Computed values

[GGA-PBE] Al2GaInN4 (space group P-42m, tetragonal), Ge_Ga defect, (001)-oriented, in-plane biaxial strain of +1%, 1 of 4 sites doped (remark: doubtful: it includes the strain energy of another functional's geometry): substitutional energy = 1.95 eV
[LDA] Al2PAs (space group P-4m2, tetragonal), S_As defect, substituted fraction x = 1/8: substitutional energy = -0.31 eV
[AM05] Tl3AsO4 (space group P63), Si substituting for As, 1 in 4 (remark: doubtful: it includes the strain energy of another functional's geometry): substitutional energy = -2.65 eV
[RPBE] SnGeO4 (space group P-42_1m, tetragonal), Bi_Sn defect, substituted fraction x = 1/4 (remark: doubtful: it includes the strain energy of another functional's geometry): substitutional energy = 2.76 eV
[GGA-PBEsol] Pb4SSe3 (space group P4/mmm, tetragonal), As_S defect, substituted fraction x = 1/4: substitutional energy = 1.51 eV
[PBE+D3(BJ)] MoWS3Te (space group P3m1, trigonal), P_S defect (site 5 of 6), substituted fraction x = 1/18: substitutional energy = 1.56 eV
[TPSS] Fe7Ru (space group P-6m2), Mo substituting for Fe (site 3 of 3), 1 in 21 (remark: doubtful: it includes the strain energy of another functional's geometry): substitutional energy = -0.20 eV
[r²SCAN] TaWSi4 (space group Cmmm), V substituting for Ta, 1 in 6 (remark: doubtful: it includes the strain energy of another functional's geometry): substitutional energy = -0.07 eV